Calculated properties

Task: estimate the r2SCAN+rVV10 result for tetrakis(dimethylamido)hafnium adsorbed on a full inhibitor layer of dichlorodimethylsilane (bound by SiMe2Cl2 + H* → SiC2H6Cl* + HCl; 3.3 per nm²) on amorphous HfO2 surface with an OH density of 6.7 nm⁻² (supercell area of 1.19 nm²) (remark: not checked against measurements; one patch of a glass that a learned potential made).
Answer: non-dissociative adsorption energy (negative if bound) -0.74 eV